First-principles data

Formula  Case  Theory  Remark  ¹⁷O NMR quadrupolar coupling parameter C_Q [MHz]
amorphous InGaZnO4 of low density (5.53 g/cm³)  O atom (bonded to 1 In and 3 Zn; 3.40 Å from the defect) at an O vacancy (charge 0; the missing O was bonded to 2 In and 1 Zn; nearest metals In at 1.6 Å, In at 1.9 Å, Zn at 3.4 Å, Zn at 3.4 Å and Zn at 3.5 Å)  HSE06 on r²SCAN geometries  such values missed their lab check; a learned potential made the glass  3.17